Computed values

| crystal | space group | functional | magnetic moment [Bohr magnetons per atom] |
|---|---|---|---|
| Sb2Si3O9 | P63/m | r2SCAN+D4 | 0.0 |
| CrBe7Sn8Sb16 | I-4 | HSEsol | 0.1 |
| PbCu2O2 | C2/c | r²SCAN | 0.0 |
| Li2Mg3Si2 | R-3m | r2SCAN+rVV10 | 0.0 |
| Lu2Ni2Hg | Cmmm | r²SCAN | 0.0 |
| Li4Ba3Si8 | C2/m | r2SCAN+rVV10 | 0.0 |
| CaLa2Sb2 | I4/mmm | r²SCAN | 0.0 |
| ScWO4 | P2/c | r2SCAN+U+rVV10 | 0.0 |